At the r2SCAN, against HSE06's band edges level, C<sub>i</sub> in ferroelectric orthorhombic zirconia shows a defect's donor level, below the conduction-band bottom of 2.32 eV and a defect's acceptor level, above the valence-band top of 3.34 eV.
According to a hydrogen-like model (on r2SCAN+rVV10's band mass), Ag<sub>i</sub> in CuGa<sub>3</sub>As<sub>2</sub>Te<sub>2</sub> (P-4m2) (remark: a hydrogen-like estimate) has a defect's donor level, below the conduction-band bottom of 0.01 eV and a defect's deepest level, from the nearer band edge of 0.01 eV.
According to a hydrogen-like model (on r2SCAN's band mass), interstitial Na in Cu2HgSnSe3S (Cm) (remark: a hydrogen-like estimate) has a defect's donor level, below the conduction-band bottom of 0.01 eV and a defect's deepest level, from the nearer band edge of 0.01 eV.
At the r2SCAN, against HSE06's band edges level, Au on Zn's site in wurtzite ZnO (P63mc) shows a defect's donor level, below the conduction-band bottom of 1.70 eV, a defect's acceptor level, above the valence-band top of 1.64 eV, a defect's deepest level, from the nearer band edge of 0.88 eV, a peak of the defect's emission of 1.18 eV and a defect's classical barrier to capture of 0.75 eV.
According to r2SCAN, against HSE06's band edges, Mn<sub>Ti</sub> in tetragonal barium titanate (P4mm) has a defect's donor level, below the conduction-band bottom of 2.73 eV and a defect's deepest level, from the nearer band edge of 1.12 eV.
At the r2SCAN, against HSE06's band edges level, O<sub>i</sub> in ilmenite-type zinc metatitanate shows a defect's donor level, below the conduction-band bottom of 3.66 eV, a defect's acceptor level, above the valence-band top of 2.65 eV and a defect's deepest level, from the nearer band edge of 2.12 eV.
According to r2SCAN, against HSE06's band edges, Cr<sub>Ga</sub> in zincblende gallium arsenide has a defect's donor level, below the conduction-band bottom of 1.16 eV, a defect's acceptor level, above the valence-band top of 0.83 eV and a defect's deepest level, from the nearer band edge of 0.52 eV.
According to r2SCAN, against HSE06's band edges, Sr on Sc's site in Sc11Nb3O24 (P1) has a defect's donor level, below the conduction-band bottom of 4.01 eV, a defect's acceptor level, above the valence-band top of 1.04 eV and a defect's deepest level, from the nearer band edge of 1.04 eV.
According to r2SCAN+rVV10, against HSE06's band edges, Sb<sub>Te</sub> in AgGaTeS (Cc) has a defect's donor level, below the conduction-band bottom of 1.54 eV, a defect's acceptor level, above the valence-band top of 0.81 eV, a defect's deepest level, from the nearer band edge of 0.81 eV, a peak of the defect's emission of 0.66 eV and a defect's classical barrier to capture of 0.69 eV.
According to r2SCAN, against HSE06's band edges, H<sub>i</sub> in α-bismuth tantalate has a defect's donor level, below the conduction-band bottom of 0.93 eV, a defect's acceptor level, above the valence-band top of 3.52 eV, a defect's deepest level, from the nearer band edge of 0.93 eV and a formation energy of interstitial H⁺ at the valence-band top, from H2 gas of -2.04 eV.
According to r2SCAN+rVV10, against HSE06's band edges, Mo<sub>Mg</sub> in Mg<sub>3</sub>Se<sub>2</sub>S (Cc) has a defect's donor level, below the conduction-band bottom of 1.60 eV, a defect's acceptor level, above the valence-band top of 3.12 eV and a defect's deepest level, from the nearer band edge of 1.60 eV.
According to r2SCAN, against HSE06's band edges, interstitial Cl in gamma-Y2Si2O7 (P21/c) has a defect's donor level, below the conduction-band bottom of 4.97 eV, a defect's acceptor level, above the valence-band top of 2.18 eV and a defect's deepest level, from the nearer band edge of 2.18 eV.
According to r2SCAN, against HSE06's band edges, N<sub>i</sub> in magnesium heptaboride (MgB<sub>7</sub>) (Imma) has a defect's donor level, below the conduction-band bottom of 1.11 eV, a defect's acceptor level, above the valence-band top of 1.54 eV and a defect's deepest level, from the nearer band edge of 1.05 eV.
At the r2SCAN, against HSE06's band edges level, Co<sub>Ge</sub> in germanium nitride (Ge<sub>3</sub>N<sub>4</sub>) (P31c) shows a defect's donor level, below the conduction-band bottom of 3.16 eV, a defect's acceptor level, above the valence-band top of 1.56 eV, a defect's deepest level, from the nearer band edge of 1.56 eV, a peak of the defect's emission of 1.84 eV and a defect's classical barrier to capture of 2.11 eV.
According to r2SCAN, against HSE06's band edges, S<sub>i</sub> in magnesium fluoride (MgF<sub>2</sub>) (Pbcn) has a defect's donor level, below the conduction-band bottom of 5.45 eV, a defect's acceptor level, above the valence-band top of 6.21 eV and a defect's deepest level, from the nearer band edge of 4.21 eV.
At the r2SCAN+rVV10, against HSE06's band edges level, Ti<sub>Al</sub> in ordered In<sub>0.875</sub>Al<sub>0.125</sub>As (F-43m) shows a defect's donor level, below the conduction-band bottom of 0.11 eV and a defect's deepest level, from the nearer band edge of 0.11 eV.
At the r2SCAN, against HSE06's band edges level, Pd<sub>Sn</sub> in ordered CdSn<sub>0.5</sub>Si<sub>0.5</sub>P<sub>2</sub> (I-4) shows a defect's donor level, below the conduction-band bottom of 1.45 eV, a defect's acceptor level, above the valence-band top of 0.82 eV and a defect's deepest level, from the nearer band edge of 0.82 eV.
According to a hydrogen-like model (on r2SCAN's band mass), F on Te's site in Cd2OTe (I-42d) (remark: a hydrogen-like estimate) has a defect's donor level, below the conduction-band bottom of 0.01 eV and a defect's deepest level, from the nearer band edge of 0.01 eV.
According to r2SCAN, against HSE06's band edges, Po<sub>Ti</sub> in cubic strontium titanate has a defect's donor level, below the conduction-band bottom of 1.51 eV and a defect's deepest level, from the nearer band edge of 1.51 eV.
According to r2SCAN, against HSE06's band edges, a vanadium substitutional on W in Sr<sub>7</sub>W<sub>4</sub>O<sub>19</sub> (C2/m) has a defect's donor level, below the conduction-band bottom of 2.73 eV, a defect's acceptor level, above the valence-band top of 1.47 eV and a defect's deepest level, from the nearer band edge of 1.47 eV.
At the r2SCAN, against HSE06's band edges level, Pt<sub>Ga</sub> in gallium tantalate (GaTaO<sub>4</sub>) (Pnc2) shows a defect's donor level, below the conduction-band bottom of 1.76 eV, a defect's acceptor level, above the valence-band top of 3.77 eV and a defect's deepest level, from the nearer band edge of 1.76 eV.
At the r2SCAN, against HSE06's band edges level, C<sub>i</sub> in protoenstatite (magnesium metasilicate) shows a defect's donor level, below the conduction-band bottom of 3.48 eV and a defect's deepest level, from the nearer band edge of 3.15 eV.
According to r2SCAN+rVV10, against HSE06's band edges, Ge<sub>V</sub> in vanadium pentoxide (V<sub>2</sub>O<sub>5</sub>) (Pnma) has a defect's donor level, below the conduction-band bottom of 1.68 eV, a defect's acceptor level, above the valence-band top of 2.50 eV and a defect's deepest level, from the nearer band edge of 1.68 eV.
According to r2SCAN, against HSE06's band edges, N<sub>i</sub> in beta-iron tetraphosphide (C2/c) has a defect's donor level, below the conduction-band bottom of 0.83 eV, a defect's acceptor level, above the valence-band top of 0.90 eV and a defect's deepest level, from the nearer band edge of 0.83 eV.
At the r2SCAN, against HSE06's band edges level, Fe<sub>Zn</sub> in Zn<sub>3</sub>BeSe<sub>4</sub> (P-43m) shows a defect's donor level, below the conduction-band bottom of 2.25 eV, a defect's acceptor level, above the valence-band top of 2.48 eV and a defect's deepest level, from the nearer band edge of 0.74 eV.
At the r2SCAN, against HSE06's band edges level, F<sub>N</sub> in sinoite (disilicon dinitride oxide) shows a defect's donor level, below the conduction-band bottom of 3.93 eV, a defect's acceptor level, above the valence-band top of 4.43 eV and a defect's deepest level, from the nearer band edge of 2.68 eV.
At the r2SCAN, against HSE06's band edges level, C on N's site in GaAl3N4 (Pm) shows a defect's donor level, below the conduction-band bottom of 4.14 eV, a depth of C's deepest level of 1.66 eV and a defect's acceptor level, above the valence-band top of 1.66 eV.
At the r2SCAN, against HSE06's band edges level, interstitial Li in Ba3SrSi8O8N8 (P1) shows a defect's donor level, below the conduction-band bottom of 0.22 eV and a defect's deepest level, from the nearer band edge of 0.22 eV.
At the r2SCAN, against HSE06's band edges level, N<sub>Si</sub> in HP3-silicon disulfide shows a defect's donor level, below the conduction-band bottom of 3.00 eV, a defect's acceptor level, above the valence-band top of 2.07 eV and a defect's deepest level, from the nearer band edge of 2.07 eV.
According to a hydrogen-like model (on r2SCAN+rVV10's band mass), interstitial Li in Ag2HgSiTe2Se2 (C2) (remark: a hydrogen-like estimate) has a defect's donor level, below the conduction-band bottom of 0.01 eV and a defect's deepest level, from the nearer band edge of 0.01 eV.
At the r2SCAN, against HSE06's band edges level, Zr<sub>Ta</sub> in Ca<sub>4</sub>Ta<sub>6</sub>O<sub>19</sub> (I23) shows a defect's donor level, below the conduction-band bottom of 3.15 eV, a defect's deepest level, from the nearer band edge of 1.14 eV and a defect's acceptor level, above the valence-band top of 1.14 eV.
According to r2SCAN+rVV10, against HSE06's band edges, Si<sub>S</sub> in alpha-mercury sulfide has a defect's donor level, below the conduction-band bottom of 1.04 eV, a defect's acceptor level, above the valence-band top of 1.24 eV and a defect's deepest level, from the nearer band edge of 1.04 eV.